First-principles data

At the r²SCAN+rVV10//rev-vdW-DF2 level, CH3CCH* + O* → CH2CCH* + OH* on W(110) (remark: not checked against measurements) shows a reaction energy at infinite separation of the adsorbed species of 1.44 eV.

According to PBEsol on HSE06 geometries, a manganese atom occupying a silicon lattice site (Mn_Si) in beta-Si3N4 (P6_3/m, No. 176) (charge -1, spin 2, about Cs symmetry, nucleus: N with 2 Si at 1.69 to 1.70 Å and 1 Mn at 1.85 Å, 1.85 Å from the atom with the most spin) has a ¹⁴N Fermi contact hyperfine constant of -3.12 MHz, a dipolar hyperfine coupling T of ¹⁴N (A∥ = A_iso + 2T) of -0.81 MHz, an e²Qq/h (¹⁴N) of -2.03 MHz and a net spin within the atom's Voronoi cell of 0.041 electrons.

At the transition-state theory on optB88-vdW//r²SCAN+rVV10 level, trichloro(cyclopentadienyl)hafnium adsorbed on TiN(111) + 1 ML O (next-layer N sites) + 1/3 ML H (on O) (in-plane cell area 0.93 nm², pressure of the gas 10 Pa) (remark: not checked against measurements) shows a log₁₀ of the equilibrium fractional surface coverage of the undissociated molecule at 250 °C, reactions excluded of -5.0.

According to DFT-r2SCAN, interstitial O in amorphous In2O3 (at a site where it rests at charge 0 as a peroxide ion, with O bonded to In at 2.12 Å, In at 2.20 Å, and O bonded to In at 2.17 Å, In at 2.21 Å, Fermi level at the conduction band minimum, against ½O2) (remark: a learned potential made the glass; not checked against measurements, and a related check on crystals missed; one site in one model) has a formation energy in charge state 0 of 0.79 eV and a formation energy in charge state -2 of 0.42 eV.

At the ωB97M-V//ωB97X-D3(BJ) level, the gas-phase dissociative electron attachment e⁻ + InCl2(SMe) → InCl(SMe) + Cl⁻ (remark: not checked against measurements) shows a 0 K thermochemical threshold energy of 0.22 eV.

At the r²SCAN+rVV10 level, a PbTiO3(001) thin-film capacitor (polar tetragonal P4mm phase) with VN(001) electrodes at zero bias (short circuit) (17 cation planes thick, ending in PbO, rock-salt VN strained to fit the film, abrupt single-domain model, planes counted from the interface that the polarization points away from) (remark: not checked against measurements; the electrode is strained by up to 5.3%) shows a local cation–anion polar displacement normal to the interface at cation plane 7 of 0.49 Å, a local cation–anion polar displacement normal to the interface at cation plane 8 of 0.35 Å, a local cation–anion polar displacement normal to the interface at cation plane 9 of 0.49 Å, a local cation–anion polar displacement normal to the interface at cation plane 10 of 0.35 Å, a local cation–anion polar displacement normal to the interface at cation plane 11 of 0.48 Å and a local cation–anion polar displacement normal to the interface at cation plane 12 of 0.34 Å.

At the HSE06 on r²SCAN geometries level, an extra In atom in amorphous Al3O3N (charge +1, mean over cells) (remark: not checked against measurements; a learned potential made the glass) shows an effective migration barrier over 10 Å, measured from the lowest site of 3.64 eV.

According to DFT-r2SCAN, a tungsten atom occupying an aluminum lattice site (W_Al) in ScAl3 (Pm-3m, No. 221) (remark: not checked against measurements) has a relative formation energy of W (most stable site = 0) under extreme Al-rich conditions, at which a native defect forms at no energy cost of 1.56 eV, a relative formation energy of W (most stable site = 0) under extreme Sc-rich conditions, at which a native defect forms at no energy cost of 0.00 eV and a relative formation energy of W (most stable site = 0) at chemical potentials midway between the two limits of 0.00 eV.

According to rev-vdW-DF2, Cu(110) with one Cu atom 3.7 Å below the surface replaced by W (remark: this method missed its lab check on pure metals) has a substitution energy of W for Cu relative to bulk W and bulk Cu of 2.06 eV.

At the ωB97M(2)//PBE0-D3(BJ) level, the gas-phase reaction Si(GeH3)(NMe2)3 → Si(NMe2)3 + GeH3 shows a bond dissociation energy at 298 K (as an enthalpy) of 316.5 kJ/mol.

At the scalar-relativistic r²SCAN level, a free pair of neutral beryllium and krypton atoms (lowest state found, a positive value means Kr is the positive end of the dipole) shows a dipole moment μ at an interatomic distance of 0.1 Å of 0.66 D, a dipole moment μ at an interatomic distance of 0.125 Å of 0.48 D, a dipole moment μ at an interatomic distance of 0.15 Å of 0.31 D, a dipole moment μ at an interatomic distance of 0.2 Å of 0.16 D, a dipole moment μ at an interatomic distance of 0.25 Å of 0.28 D and a dipole moment μ at an interatomic distance of 0.3 Å of -0.04 D.

According to rev-vdW-DF2//r²SCAN+rVV10, the reaction [C2H3O2]* + Mo(C6H6)2 → [C2H3O2]Mo(C6H6)* + C6H6 at a full inhibitor layer of acetic acid (bound by AcOH + OH* → C2H3O2* + H2O; 3.4 per nm²) on amorphous SiO2 with 4.1×10¹⁴ OH/cm² (surface cell area 1.45 nm²) (remark: not checked against measurements; a structure isn't fully relaxed; one patch of a glass that a learned potential made; the slab has a lower form) has a ΔE_r for non-interacting reactants going to non-interacting products of 1.29 eV.

At the r²SCAN+rVV10 level, (Ga, Cl) co-doped rutile TiO2 with 1 Ga replacing Ti and 1 Cl replacing O in 8 formula units (most stable configuration found, cell and ions fully relaxed, Cm symmetry, ideal rutile axes (a ≤ b)) (remark: not checked against measurements; undoped rutile TiO2 comes out much too soft; includes local shifts around the defects) shows a mean polar off-centring of titanium along the a axis of 0.084 Å, a mean Ti polar displacement ⟨u_b⟩ of 0.084 Å and an average polar displacement of Ti along c of 0.057 Å.

According to RPBE//rev-vdW-DF2, the reaction ScI3* + H* → ScI2* + HI* on Sc/Si-terminated ScSi(010) (axes c < a < b) (remark: close to its periodic image, so may depend on the cell's size; no saddle, and the path may rise further) has a ΔE_max of the proposed path vs. separately adsorbed reactants of 2.78 eV.

According to scalar-relativistic r²SCAN, a free pair of neutral vanadium and cobalt atoms (spin-polarized (unrestricted), lowest state found) has a N↑ − N↓ at 0.7 Å separation of 2, a N↑ − N↓ at 0.8 Å separation of 2, a N↑ − N↓ at 0.9 Å separation of 2, a N↑ − N↓ at 1 Å separation of 2, a N↑ − N↓ at 1.1 Å separation of 2 and a N↑ − N↓ at 1.2 Å separation of 2.

According to DFT (LDA), SrHfO3 (perovskite) ((001) film, -1% epitaxial strain, P21/m phase, pseudocubic a ≤ b, monodomain, at constant strain and T = 0 K) (remark: not checked against measurements) has a large-signal out-of-plane permittivity over ±1 MV/cm of 29.3, an out-of-plane ΔP at 1 MV/cm of 2.50 μC/cm2 and a volumetric energy storage density (ESD) at 1 MV/cm applied across the film thickness of 1.26 J/cm³.

According to r²SCAN+rVV10, a free-standing (111) film of 5 cation layers cut from monoclinic (P21/c) Hf0.5Zr0.5O2 (Hf and Zr in alternate planes, with 5 H2O taken up on each face per 49 Å² cell) (remark: not checked against measurements) has a tensile (+) or compressive (−) surface stress along the cell's 7.29 Å axis of 0.15 N/m, a surface stress σ_s perpendicular to the 7.29 Å cell vector (negative if compressive) of -0.88 N/m and an absolute value of the shear surface stress τ_xy with x parallel to the 7.29 Å lattice vector of 0.70 N/m.

At the rev-vdW-DF2 level, the sublimation Cd2(S2CNEt2)4(s) → Cd2(S2CNEt2)4(g) (molecular crystal in the P21/c structure, primitive cell of 2 formula units) (remark: this method missed its lab check on differences between like compounds) shows a ZPE correction to the sublimation energy of -5.5 kJ/mol.

At the DFT (LDA) level, polar Pca2₁ ZrO2 containing Gd on 6.25% of cation sites together with compensating O-site vacancies on 1.56% of O sites ((001) film biaxially strained by 0%, one Zr30Gd2O63 SQS, P reversal in 32 f.u., lowest path found, path unconstrained) (remark: not checked against measurements) shows a polarisation switching barrier of 16.1 meV per formula unit.

According to LDA on r²SCAN+rVV10 geometries, a free-standing (001) film of 6 cation layers cut from polar orthorhombic (Pca21) ZrO2 (polar axis c, with 2 × (OH⁻ added on the positive face and H⁺ added on the negative face) per 27 Å² cell, faces named by its polarization as cut) (remark: not checked against measurements; the film left that phase as it relaxed, and what it became depends on the search; sensitive to the arrangement of H) has a vacuum level (VL) offset of the +P face with respect to the −P face of 0.00 eV.

According to HSE06 (partly with r²SCAN force constants) + T-matrix and Boltzmann transport, a fluorine atom occupying an oxygen lattice site (F_O) in tetragonal rutile SnO2 (+1 charge state, 1 × 10²⁰ defects per cm³, excluding scattering by free carriers, isotropic average) (remark: the same calculation in r2SCAN missed its lab check on dopants that give free carriers; the defect's scattering is probably a little low) has a reduction in lattice thermal conductivity at room temperature of 8.9 % and an added lattice thermal resistivity Δ(1/κ_L) at room temperature of 2.1 m K/kW.

At the r²SCAN on r²SCAN+rVV10 geometries level, a surface Ni atom (bonded to 6 Al and 3 Ni, and to N of the adsorbate; 0.1 Å below the adsorbate-free surface's top heavy atom) beside intact adsorbed N2O on bare NiAl(110) (coverage 1.08 per nm²) (remark: at best metastable, as a reacted form is lower) shows a Bader effective charge of nickel in the ground state of -1.22 e and a Bader charge on core-ionised Ni, counting the hole's positive charge of -0.56 e.

According to optB88-vdW//rev-vdW-DF2, the transfer of one CH3CH(CH2)CH3 ligand from adsorbed Al(CH3CH(CH2)CH3)2(Me-amd) to the Al/Co-terminated CoAl(110) surface to leave adsorbed Al(CH3CH(CH2)CH3)(Me-amd) (Me-amd: N,N'-dimethylacetamidinate) (remark: the same calculation in rev-vdW-DF2 missed its lab check; the program warned about an electronic state; the saddle has no imaginary mode on a rigid slab) has an activation energy from the adsorbed reactant of 0.51 eV.

At the DFT-r2SCAN level, a Ga atom (bonded to 5 O; 4.00 Å from the defect) at interstitial H (charge +1; as a hydroxyl; nearest metals Zn at 2.5 Å, Ga at 2.6 Å, In at 2.6 Å, Zn at 2.9 Å and In at 3.1 Å) in amorphous InGaZnO4 quenched at 270 K/ps (remark: such values missed their lab check; a learned potential made the glass; the sign means little, as η is near 1) shows a gallium-71 quadrupolar coupling C_Q of -15.7 MHz and an asymmetry parameter of the nuclear quadrupole interaction of 0.96.

At the DFT-r2SCAN level, a Ga atom (bonded to 4 O; 3.50 Å from the defect) at an O vacancy (charge +2; the missing O was bonded to 3 Ga; nearest metals Ga at 2.3 Å, Ga at 2.4 Å, Ga at 2.7 Å, Ga at 3.0 Å and Ga at 3.3 Å) in non-crystalline Ga2O3 (remark: not checked against measurements; a learned potential made the glass; without the cell's charged background, about 0.2 eV higher per unit of positive charge; with the core hole its sign may differ) shows an initial-state Ga 1s core-level shift (CLS) from the mean Ga binding energy in the defect-free film of 0.37 eV and a Ga 1s binding energy shift in the initial-state approximation, relative to the same atom without the defect of 0.01 eV.

According to rev-vdW-DF2, H adsorbed on Co/Si-terminated CoSi2(110) (most favorable site, 1.2 H atoms nm⁻²) (remark: this method missed its lab check on pure metals) has a hydrogen adsorption energy E_ads referenced to gas-phase 1/2 H2 (negative values are exothermic) of -0.25 eV.

At the DFT-HSE06 level, the germanium-carbon pair (Ge_Si–C_i) in Si (charge +1, spin 1/2, about Cs symmetry, nucleus: C with 3 Si at 1.77 to 1.85 Å, part of the defect and with the most spin) (remark: sensitive to the k-mesh; rough, as it's sensitive to the k-mesh) shows an A_iso(¹³C) of 58.9 MHz and a dipolar part of the ¹³C hyperfine interaction, (A∥ − A_iso)/2 of 50.3 MHz.

At the ωB97M-V//ωB97X-D3(BJ) level, gaseous Si(NMe2)(OMe) (name: (dimethylamido)(methoxo)silicon) (remark: not checked against measurements) shows a vertical ionisation energy (VIE) of 8.66 eV and an adiabatic ionization energy of 8.12 eV.

At the rev-vdW-DF2 level, HCO(ads) → CH(ads) + O(ads) on Al-terminated Al3Ta(110) (remark: not checked against measurements) shows a reaction energy at infinite separation of the adsorbed species of -1.65 eV.

According to HSE06+rVV10 on r²SCAN+rVV10 geometries, one Mn atom on free-standing monolayer 1T-PtS2 with one S vacancy in the upper face (remark: the same calculation in r2SCAN+rVV10 missed its lab check; a lower state that displaces an atom of the sheet isn't counted) has an E_b at the lowest-energy site, relative to the free atom (positive = bound) of 3.67 eV and a relative energy of the deepest site (zero: adatom on pristine sheet) of -1.33 eV.

At the DFT (LDA) level, Li-P co-doped wurtzite AlN with 16.7% Li and 16.7% P on the cation sites (fully relaxed, single Al32Li8P8N48 SQS) (remark: not checked against measurements) shows a cell parameter a of 3.074 Å and a lattice constant c of 4.879 Å.

According to r²SCAN+rVV10 on r²SCAN geometries, (111) cleavage through a layer of substitutional Cd on Al sites in Al (Fm-3m, No. 225) (1 Cd per 4 primitive in-plane unit cells (planar density 3.63 × 10¹⁴ cm⁻²), electrically neutral cell, fracture plane between layers initially 2.30 Å apart) (remark: the same calculation in r2SCAN missed its lab check) has a change in relaxed work of separation per Cd atom (bulk-to-surface segregation energy, negative if embrittling) of -0.63 eV and a relative shift of the relaxed separation work from the pure-crystal value of -16.7 %.